Computed values

O diffusion along the Σ17 (530)[001] symmetric tilt grain boundary in bcc Mo
functional: RPBE
remark: the same calculation in r2SCAN missed its lab check
Q along [001] (formation + migration): 0.97 eV
Q along [3-50] (formation + migration): 1.19 eV

N diffusion along the Σ5 (310)[001] symmetric tilt grain boundary in fcc Ir
functional: r2SCAN
remark: this method missed its lab check
Q along [001] (formation + migration): 0.89 eV
Q along [1-30] (formation + migration): 1.02 eV
activation energy difference relative to bulk diffusion, along the easiest direction: -1.37 eV
activation enthalpy of s·δ·D_gb relative to volume diffusion, lowest-energy direction: -2.89 eV

Pd diffusion along the Σ5(210)[001] STGB in fcc Rh
functional: r2SCAN
remark: this method missed its lab check
Q along [001] (formation + migration): 2.38 eV
Q along [1-20] (formation + migration): 2.61 eV
activation energy difference relative to bulk diffusion, along the easiest direction: -1.18 eV
activation enthalpy of s·δ·D_gb relative to volume diffusion, lowest-energy direction: -1.60 eV

Sc diffusion along the coincident-site Rh(111)/Al2O3(0001) heterointerface (Al-terminated α-Al2O3), surface cell ratio 3:1, misorientation 30°, ε1 = -2.2% and ε2 = -2.2% in Al2O3
functional: RPBE
remark: the same calculation in r2SCAN missed its lab check; an idealized interface; the cell's two interfaces act on each other across the thin layer
Q along [-101] (formation + migration): 2.28 eV
Q along [1-21] (formation + migration): 2.28 eV
activation energy difference relative to bulk diffusion, along the easiest direction: -0.96 eV
activation enthalpy of s·δ·D_gb relative to volume diffusion, lowest-energy direction: -2.32 eV

In diffusion in bulk hcp Ru
functional: PBEsol
remark: the same calculation in r2SCAN missed its lab check
E_a (diffusion, incl. any defect formation): 5.04 eV

boundary diffusion of Mg along the Σ5 (001) TGB in face-centered cubic Cu
functional: r2SCAN
remark: this method missed its lab check; may depend on the cell's width
Q along [310] (formation + migration): 0.84 eV
Q along [-130] (formation + migration): 1.07 eV
activation energy difference relative to bulk diffusion, along the easiest direction: -0.95 eV
activation enthalpy of s·δ·D_gb relative to volume diffusion, lowest-energy direction: -1.42 eV

interphase-boundary diffusion of F along coincidence-matched Cu(111)/β-Si3N4(0001), surface cell ratio 9:1, misorientation 0°, ε1 = -0.3% and ε2 = -0.3% in Si3N4
functional: PBEsol
remark: the same calculation in r2SCAN missed its lab check; an idealized interface
Q along [-101] (formation + migration): 2.02 eV
Q along [1-21] (formation + migration): 2.02 eV
activation energy difference relative to bulk diffusion, along the easiest direction: 0.81 eV
activation enthalpy of s·δ·D_gb relative to volume diffusion, lowest-energy direction: -1.40 eV